crystal	system	theory	remark	result
Si(111) with a monolayer of H (one on each outermost Si atom)	etch step (*Si)GeH(OH)2 + HCl(g) → *SiH + GeHCl(OH)2(g) (HCl breaking the last Ge-Si back bond), 1.15 nm² cell	HSE06-D3(BJ)//r²SCAN+rVV10 with a ωB97M-V cluster correction	r2SCAN+rVV10 missed its lab check on barriers	E_a (from the adsorbed state) 1.79 eV; transition-state energy relative to the separated reactants 1.47 eV; E_a,rev (from adsorbed products) 2.00 eV
α-cristobalite SiO2(101) with 4.9 single silanols per nm²	reaction O-SiMe2(NMe2)* + H2O + H2O → O-SiMe2(OH)* + HNMe2 + H2O (co-reactant's ligand exchange; following O-H* + SiMe2(NMe2)2 → O-SiMe2(NMe2)* + HNMe2; the grafted Si is bonded to one O of the surface), 1.63 nm² cell	ωB97M-V//r²SCAN+rVV10 with a CCSD(T) cluster correction	r2SCAN+rVV10 missed its lab check on barriers	E_a from the adsorbed state 0.76 eV; transition-state energy relative to the separated reactants 0.05 eV; E_a,rev (from adsorbed products) 1.21 eV; overall energy barrier including desorption (largest rise from any state to a later one) 0.90 eV